Simulation summary

sodium indium selenide NaInSe2 (space group R-3m, rhombohedral)
functional: r2SCAN
relative energy of the chalcopyrite form: 9 meV per atom

potassium bismuth sulfide (KBiS2) (space group R-3m, rhombohedral)
functional: r2SCAN
relative energy of the chalcopyrite form: 208 meV per atom